Computed values

[PBEsol ΔSCF on r2SCAN+rVV10 geometries] bare θ-TaN(0001), ending in Ta, C atom (in C2H5; bonded to 2 H and C, and to 3 Ta of the surface) of reacted EtSH (split into C2H5 (on Ta), S (on Ta) and H (on Ta)), coverage 1.12 per nm² (remark: its lab check passed, but had no case like this; the surface is metastable, as it has a lower form; other products may be lower): C 1s BE (vs. E_F, one-point calibration to experiment) = 284.88 eV
[DFT-r2SCAN] Rh-site Ag at the [1-10] symmetric tilt Σ3 (112) grain boundary in CsCl-type RhAl, replacing Rh at the most compressed boundary site, coverage of one solute atom per 0.87 nm² (remark: not checked against measurements): segregation energy relative to a substitutional site in bulk RhAl (negative = favorable segregation) = -0.28 eV
[DFT-r2SCAN] amorphous In-Ga-Zn oxide (In:Ga:Zn = 4:2:3), In atom (with a share of the trapped electrons; neighbours O at 2.15, 2.16 and 2.20 Å; nearest metal In at 2.88 Å; 2.01 Å from the defect) at an O vacancy with one H 2.8 Å away (charge -1; as H on metal; the missing O was bonded to 3 In; the metals nearest to the vacant site are In at 1.9 Å, In at 2.0 Å, In at 2.5 Å, In at 3.1 Å and In at 3.2 Å) (remark: a learned potential made the glass; metals trap two of the electrons, and in HSE06 such forms are almost never as stable as charge +1): sphere-projected s population difference for the same atom (defective minus defect-free) = 0.14
[LAK on r2SCAN geometries] amorphous In-Ga-Zn oxide (In:Ga:Zn = 2:1:3), O atom (bonded to 3 In; 2.99 Å from the defect) at an O vacancy with one H 3.7 Å away (charge +1; as H on metal; the missing O was bonded to 3 In and 2 Zn; the metals nearest to the vacant site are Zn at 2.2 Å, In at 2.2 Å, In at 2.3 Å, In at 2.5 Å and Zn at 2.5 Å) (remark: such values missed their lab check; a learned potential made the glass): electric quadrupole coupling constant C_Q of the O-17 nucleus = 4.92 MHz
[r2SCAN+rVV10//rev-vdW-DF2] NiCp adsorbed on Al-terminated NiAl(100) (remark: the same calculation in rev-vdW-DF2 missed its lab check): E_form (ref. Ni(s), CH4(g), H2(g)) = 4.10 eV
[r2SCAN on r2SCAN+rVV10 geometries] TiO2 glass, reaction Ti-O + H2S → Ti-SH + H-O of one molecule with one Ti-O bond, for one 1.88 Å Ti–O bond chosen for its low-energy transition state, attacked Ti coordinated by 6 O, leaving O by 3 Ti, Ti–O–Ti angles 94° and 131° to that bond (remark: not checked against measurements; a learned potential made the glass; other bonds change too; the search is unsure in glasses with a metal; includes a lasting rearrangement of the glass): energy of the molecular precursor state relative to the gas-phase molecule plus the empty glass = 0.72 eV
[transition-state theory on RPBE//r2SCAN+rVV10] F-covered amorphous SiO2 (4.1 F atoms/nm²), etch step (*O)3SiF + Cl2(g) → (*O)2SiClF + *OCl (Cl2 breaking the Si-O back bond), initial bond lengths at one Si site: Si–F 1.56 Å, Si–O 1.61, 1.62, 1.63 Å, cell area 1.45 nm² (remark: r2SCAN+rVV10 missed its lab check on barriers; a lower path may exist; a spin crossing wasn't calculated; one patch of a glass that a learned potential made; one site of one small amorphous model; the surface is metastable, as it has a lower form): log10 of the rate per empty site in s⁻¹ for gas-phase reactant at 1 Torr crossing the barrier at 25 °C = -56.9, log10 of the rate per empty site in s⁻¹ for gas-phase reactant at 1 Torr crossing the barrier at 250 °C = -31.5, log10 of the rate per empty site in s⁻¹ for gas-phase reactant at 1 Torr crossing the barrier at 600 °C = -17.8
[ωB97M-V//r2SCAN+rVV10] acetic acid adsorbed on fluorinated hexagonal La2O3(0001), with 15.0 F per nm², not dissociated, surface concentration 0.83E14 cm-2 (remark: not checked against measurements; one of several forms of this termination; the surface is metastable, as it has a lower form): adsorption energy (negative if bound) = -1.11 eV
[r2SCAN molecular dynamics] initially clean Al(111) with 1.2 Br atoms added per nm², recoil ejection of Br from the surface, Br recoil perpendicular to and away from the surface, outermost site, 1 Br–Al surface bond, cell area 0.83 nm², 0 K (remark: this method missed its lab check on differences between elements' cohesive energies; from the kinematics of one elastic head-on hit from behind, so not a sputtering threshold): minimum incident He ion energy to reach the recoil threshold = 19.5 eV, minimum incident Ne ion energy to reach the recoil threshold = 5.51 eV, minimum incident Ar ion energy to reach the recoil threshold = 3.99 eV, minimum incident Kr ion energy to reach the recoil threshold = 3.55 eV, minimum incident Xe ion energy to reach the recoil threshold = 3.77 eV, electron energy at which the maximum energy transfer T_max equals the threshold recoil energy = 116 keV
[rev-vdW-DF2//r2SCAN+rVV10] clean alpha-phase Al2O3(1-102) substrate after CF2 adsorption, not dissociated, surface concentration 0.82E14 cm-2 (remark: not checked against measurements; at best metastable, as a reacted form is lower in r2SCAN+rVV10; a bond of the surface opens): adsorption energy (negative if bound) = -1.29 eV
[LAK on r2SCAN geometries] amorphous In-Zn oxide (In:Zn = 1:3), O atom (neighbours Zn at 1.91 Å (which has 4 O), Zn at 1.93 Å (4 O), In at 2.08 Å (4 O); 2.58 Å from the defect) at an O vacancy holding two H (charge 0; as two H on metals; the missing O was bonded to 3 In and 1 Zn; nearest metals In at 1.7 Å, Zn at 2.3 Å, In at 2.4 Å, In at 2.7 Å and In at 3.6 Å) (remark: such values missed their lab check; a learned potential made the glass; the sign means little, as η is near 1): electric quadrupole coupling constant C_Q of the O-17 nucleus = 4.88 MHz, asymmetry η_Q of the quadrupole coupling tensor = 0.87
[r2SCAN on r2SCAN+rVV10 geometries] bare AlN(10-10), surface N atom (bonded to 3 Al, and to Si of the adsorbate; 0.1 Å above the adsorbate-free surface's top heavy atom) beside intact adsorbed SiHCl3, coverage 1.08 per nm² (remark: partly dissociated, with a bond stretched by over 18%; at best metastable, as a reacted form is lower): Bader atomic charge q(N) in the electronic ground state = -2.36 e, N Bader charge (core-hole state, incl. hole charge) = -1.76 e
[rev-vdW-DF2] reaction Ti(N(CH3)2)2Cl2* + Si* → Ti(N(CH3)2)2Cl* + SiCl* on Si/Ti-terminated Ti5Si3(0001) (remark: this method puts whole depositions too far uphill; the program warned about an electronic state): reaction energy relative to isolated adsorbed species, without coadsorbate interactions = 0.08 eV
[BEEF-vdW + harmonic transition-state theory on rescaled rev-vdW-DF2 geometries and vibrations] O diffusion toward the bulk at the Si/Ti-terminated (131) face of TiSi2 in the C54 phase, with a < b < c, O at 1.4 atoms/nm², initial state the most stable surface site, final state the most stable site at most 2.15 Å beneath the surface (remark: not checked against measurements): decimal logarithm of the rate constant k in reciprocal seconds at 200 °C = -11.6, decimal logarithm of the rate constant k in reciprocal seconds at 300 °C = -7.3, decimal logarithm of the rate constant k in reciprocal seconds at 400 °C = -4.3
[r2SCAN-D4/SMD//B3LYP-D4] aqueous-phase Ge–O bond scission in the cluster model Ge(GeH3)(OH)2–OGeH3 of native GeOx, etchant H3PO4, 3 extra explicit H2O, [etchant] = 1 M, associative pathway (remark: this method missed its lab check; the change with temperature is unreliable): log10 of the reaction rate per bond in 1/s from the Eyring equation at 80 °C with 1 M etchant = 5.1, log10 of the reaction rate per bond in 1/s from the Eyring equation at 160 °C with 1 M etchant = 4.4
[a mean-field microkinetic model on r2SCAN+rVV10//rev-vdW-DF2 (worse than guessing on published processes)] thermal ALD of W on W(110) from W((CH3)3CN)2(N(CH3)2)2, then O3, doses: 10 Pa for 2 s then 100 Pa for 10 s, with 5 s purges (remark: this model missed its lab check; the growth of metal is probably false, as such processes give oxides; the model has no sink for the precursor's carbon, so any that stays limits growth; saturation is unsure, as dense layers rebuild the surface; no growth of W, with solid WO3 favoured; that may be false, as this functional puts deposition too far uphill): net GPC (W, 200 °C) = 0.00 atoms/nm²